## ZrCo6Si6 [P6/mmm, hexagonal], [1-100]–[0001] shear strain: +3.38%
r2SCAN results
average DOS within approximately ±0.4 eV of the Fermi level: 0.537 states/eV per atom
energy relative to the unstrained structure: 5.576 meV/atom
τ: 4.464 GPa

## VHfS4 [I-4, tetragonal], NM calculation
r2SCAN results
average DOS within approximately ±0.4 eV of the Fermi level: 0.832 states/eV per atom

## Pt2GaSn [Fdd2, orthorhombic]
r2SCAN results
average DOS within approximately ±0.4 eV of the Fermi level: 0.332 states/eV per atom
G_Hill: 41.08 GPa
Young's modulus (Voigt–Reuss–Hill average): 112.2 GPa
Voigt-Reuss-Hill Poisson ratio ν_VRH: 0.365
v_L (polycrystal): 3.858 km/s
shear sound speed (polycrystalline): 1.777 km/s

## Zr2NbReS8 [Imm2, orthorhombic], -0.75% uniaxial strain parallel to [001]
rVV10 results
average DOS within approximately ±0.4 eV of the Fermi level: 0.320 states/eV per atom
energy relative to the unstrained structure: 0.437 meV/atom
longitudinal stress in uniaxial tension (+) or compression (−): -0.912 GPa